{"compound": "Fr6Ga8Sn", "space_group": "Cm", "system": "close pair", "method": "DFT-PBEsol", "pair interaction energy E_int (negative values indicate attraction) [eV]": 0.114}
{"compound": "Ga19Pb2N9P12", "space_group": "P1", "system": "closely spaced impurity pair", "method": "hybrid DFT (HSE06)", "remark": "doubtful: it includes the strain energy of another functional's geometry", "pair interaction energy E_int (negative values indicate attraction) [eV]": -2.951}
{"compound": "ZrV7C4S4", "space_group": "C2/m", "system": "closely spaced impurity pair", "method": "OFR2", "remark": "doubtful: it includes the strain energy of another functional's geometry", "pair interaction energy E_int (negative values indicate attraction) [eV]": -0.152}
{"compound": "Hf7TiZn2Ge2C4", "space_group": "P3m1", "system": "dopant pair: middle", "method": "PET-MAD-S 1.6 (machine-learned potential)", "pair interaction energy E_int (negative values indicate attraction) [eV]": -0.062}
{"compound": "Sc4InGaON5", "space_group": "Cm", "system": "distant dopant pair", "method": "DFT (LDA)", "remark": "doubtful: it includes the strain energy of another functional's geometry", "pair interaction energy E_int (negative values indicate attraction) [eV]": 0.196}
{"compound": "NaCd7O8", "space_group": "Fmmm", "system": "closely spaced impurity pair", "method": "hybrid DFT (HSE06)", "remark": "doubtful: it includes the strain energy of another functional's geometry", "pair interaction energy E_int (negative values indicate attraction) [eV]": 0.082}
{"compound": "Mn4BeSn7", "space_group": "Imm2", "system": "far pair", "method": "HSE03", "remark": "doubtful: it includes the strain energy of another functional's geometry", "pair interaction energy E_int (negative values indicate attraction) [eV]": -0.154}
{"compound": "Rb2Sr4Bi2O9F", "space_group": "Cm", "system": "distant dopant pair", "method": "hybrid DFT (HSE06)", "remark": "doubtful: it includes the strain energy of another functional's geometry", "pair interaction energy E_int (negative values indicate attraction) [eV]": -2.238}
{"compound": "Ta6VMo5C2N6", "space_group": "Cm", "system": "far pair", "method": "r2SCAN+D3(BJ)-ATM", "remark": "doubtful: the reference from which the result counts may be unsound", "pair interaction energy E_int (negative values indicate attraction) [eV]": 0.046}
{"compound": "Pd8Al7Ga", "space_group": "Fd-3m", "system": "far pair", "method": "PET-OMat-S (machine-learned potential)", "pair interaction energy E_int (negative values indicate attraction) [eV]": 0.019}
{"compound": "Ge3Bi12Si2Te19", "space_group": "P31m", "system": "distant dopant pair", "method": "rVV10", "remark": "doubtful: the reference from which the result counts may be unsound", "pair interaction energy E_int (negative values indicate attraction) [eV]": -0.363}
{"compound": "As14Au2Te19", "space_group": "P1", "system": "distant dopant pair", "method": "MS1", "remark": "doubtful: it includes the strain energy of another functional's geometry", "pair interaction energy E_int (negative values indicate attraction) [eV]": -0.554}
{"compound": "Mg4FePt5Pd4", "space_group": "Cc", "system": "distant dopant pair", "method": "EAM (force field)", "remark": "doubtful: it relaxed to a cell whose proportions differ from the given one's by over 8%", "pair interaction energy E_int (negative values indicate attraction) [eV]": 0.034}
{"compound": "Ta8Nb2C7S", "space_group": "C2/m", "system": "dopant pair: middle", "method": "r2SCAN+SOC", "remark": "doubtful: it includes the strain energy of another functional's geometry", "pair interaction energy E_int (negative values indicate attraction) [eV]": 0.118}
{"compound": "Ag4Cu4PO5", "space_group": "C2", "system": "far pair", "method": "SevenNet-l3i5 (machine-learned potential)", "pair interaction energy E_int (negative values indicate attraction) [eV]": -0.390}
{"compound": "In5GaAl3As9", "space_group": "P1", "system": "distant dopant pair", "method": "DFT (r2SCAN)", "pair interaction energy E_int (negative values indicate attraction) [eV]": -0.024}
{"compound": "Rh9BiP5", "space_group": "P2", "system": "distant dopant pair", "method": "HISS", "remark": "doubtful: it includes the strain energy of another functional's geometry", "pair interaction energy E_int (negative values indicate attraction) [eV]": 0.303}
{"compound": "ZrRu17", "space_group": "C2/m", "system": "dopant pair: middle", "method": "GFN1-xTB (tight binding)", "pair interaction energy E_int (negative values indicate attraction) [eV]": -0.323}
{"compound": "Cu5SbAs2Se8", "space_group": "P1", "system": "distant dopant pair", "method": "HISS", "remark": "doubtful: it includes the strain energy of another functional's geometry", "pair interaction energy E_int (negative values indicate attraction) [eV]": -1.441}
{"compound": "Sn2Si6C2Ge5P", "space_group": "P1", "system": "close pair", "method": "AM05", "remark": "doubtful: it includes the strain energy of another functional's geometry", "pair interaction energy E_int (negative values indicate attraction) [eV]": 0.087}
{"compound": "In7GeN6As2", "space_group": "Pmm2", "system": "distant dopant pair", "method": "DFT (r2SCAN)", "remark": "doubtful", "pair interaction energy E_int (negative values indicate attraction) [eV]": 0.241}
{"compound": "ordered In3Se3.5S0.5", "space_group": "R3m", "system": "distant dopant pair", "method": "HSE06+D3(BJ)", "remark": "doubtful: it includes the strain energy of another functional's geometry", "pair interaction energy E_int (negative values indicate attraction) [eV]": 0.094}
{"compound": "Mg10NiRh7Bi2", "space_group": "Imm2", "system": "dopant pair: middle", "method": "r2SCAN+SOC", "remark": "doubtful: it includes the strain energy of another functional's geometry", "pair interaction energy E_int (negative values indicate attraction) [eV]": -0.012}
{"compound": "Ca7Mg2SN5", "space_group": "P1", "system": "dopant pair: middle", "method": "DFT-PBEsol", "remark": "doubtful: the reference from which the result counts may be unsound", "pair interaction energy E_int (negative values indicate attraction) [eV]": 0.351}